Computed values

Calculations on a freestanding sheet of rhombohedral dibismuth tritelluride (2-layer slab) with DFT (LDA) yield an ionization potential of 5.4 eV. As measured, Bi2Te3 (R-3m) has an ionisation energy of 5.3 eV (photoemission threshold).

With DFT (LDA), we obtain for the (11-20) GaAlO3 surface in R-3 (film thickness 7.3 Å) an ionization potential of 7.4 eV.

With HSE06@PBE, we obtain for the (11-20) ordered MgS0.5Se0.5 surface in R-3m (film thickness 7.5 Å) an ionization potential of 5.8 eV.

Calculations on a freestanding sheet of GeSb2Se4 in R3m (1-layer-thick film) with rSCAN (remark: doubtful) yield an ionization potential of 5.0 eV.

With vdW-DF-C09, we obtain for a freestanding sheet of GeBi2Te4 (biaxial strain ε_∥ = +1%) (remark: doubtful) an ionization potential of 5.3 eV.

With hybrid DFT (HSE06), we obtain for the (100) ordered AlAs0.8Sb0.2 surface in I-4m2 (film thickness 8.2 Å) an ionization potential of 5.4 eV.

With vdW-DF-C09, we obtain for the (001) surface of SrZnO2 in Pnma (11.3 Å film) an ionization potential of 5.1 eV.

With HSE06@PBE, we obtain for a freestanding sheet of gallium monotelluride (GaTe) in R3m (2-layer slab) (remark: doubtful) an ionization potential of 5.1 eV. Measurements on GaTe (C2/m) find an ionisation energy of 4.95 eV.